Formula, Space group, Theory, Result
HfCrAs, P-62m, r2SCAN, local magnetic moment on Hf -0.23 μB; local magnetic moment on Cr 2.70 μB
Cu₃ZnMn₄O₁₂, "Im-3, No. 204", r2SCAN+U, local magnetic moment on Cu -0.62 μB; local magnetic moment on Mn 2.56 μB; local magnetic moment on O -0.07 μB
Cu₂MnS₃, "C2/m, No. 12", r2SCAN, local magnetic moment on Mn 3.60 μB
C₁₂H₉EuN₂O₈, "Cc, No. 9", r2SCAN+rVV10, local magnetic moment on Eu 6.00 μB
Sc₁₂Ni₆Ga, "Im-3, No. 204", r2SCAN, local magnetic moment on Sc 0.06 μB; local magnetic moment on Ni 0.05 μB
Li₄CrVTe₂O₁₂, "P1, No. 1", r2SCAN, local magnetic moment on Cr 2.35 μB; local magnetic moment on V 0.04 μB
Ac3I2O10, I4/mmm, r2SCAN, local magnetic moment on I 0.04 μB
Y₈MnIn₃, "P6₃mc, No. 186", r2SCAN, local magnetic moment on Mn 4.01 μB; local magnetic moment on In 0.04 μB